First-principles data

| Crystal | Symmetry | System | Functional | Remark | Result |
|---|---|---|---|---|---|
| MgGe$_{3}$Se$_{6}$ | R3, no. 146 | - | HSE | - | computed band gap 0.64 eV |
| Hg2TeI2 | P212121 | - | HSE | - | computed E$_{g}$ (direct) 2.31 eV |
| Os$_{11}$IrSi$_{12}$ | P4/mmm, no. 123 | - | r²SCAN | - | volume 12.7 Å³ per atom |
| Re2SeS3 | P-1 | (01-1) surface | r2SCAN+rVV10 | - | surface formation energy 0.72 J/m^2 |
| Pb$_{2}$TiO$_{6}$(110) | P4$_{2}$/mnm, no. 136 | - | r2SCAN+U | - | ionization potential 7.41 eV |
| TaOI$_{3}$ (tantalum oxytriiodide) | C2/m, no. 12 | - | r2SCAN+rVV10 | - | modulus of elasticity in shear 16 GPa; Young's modulus of elasticity 41 GPa |
| güggenite (Cu$_{2}$MgO$_{3}$) | - | - | r2SCAN+U | - | magnetic moment per atom 0.00 μB per atom |
| W$_{3}$MoRe$_{2}$C$_{6}$ | P$\bar{6}$, no. 174 | - | r²SCAN | - | ρ 14.77 g/cm^3; decomposition energy ΔE$_{d}$ (compound minus competing phases) 34 meV per atom; cohesion energy 7.63 eV/atom; density of states at the Fermi level 0.22 per eV per atom |
| stannite-type copper zinc silicon selenide | - | carriers: electrons | PBEsol, with the gap widened to HSE06's | - | optical dielectric constant ε$_{∞}$ with the gap opened to match HSE06 8.0; static dielectric constant ε$_{0}$ with a scissor correction to the HSE06 gap 10.3 |
| Cu$_{3}$InS$_{4}$ | I$\bar{4}$2m, no. 121 | - | r²SCAN | - | bulk modulus K 82 GPa |
| LaNb$_{2}$O$_{6}$ | Pmma, no. 51 | - | r2SCAN, from the optical spectrum | - | free-carrier plasma energy 2.68 eV |
| Li2PrGaS4 | I-42m | carriers: electrons | PBEsol, with the gap widened to HSE06's | 4f levels left out | optical dielectric constant ε$_{∞}$ with the gap opened to match HSE06 5.7; static dielectric constant ε$_{0}$ with a scissor correction to the HSE06 gap 17.7 |